[r²SCAN+rVV10] hydroxylated wurtzite ZnO(0001), with 5.6 bridging OH per nm², surface Zn atom (bonded to 3 O, and to Cl of the adsorbate; 1.3 Å below the adsorbate-free surface's top heavy atom; one of 2 alike) beside reacted TaCl5 (split into Cl4Ta (on O and Zn) and Cl (on Zn)), coverage 0.92 per nm² (remark: the slab has an unscreened polarization field; other products may be lower): shortest Zn–O bond = 1.95 Å, maximum Zn–O bond length = 1.98 Å, bond length between surface Zn and adsorbate Cl = 2.32 Å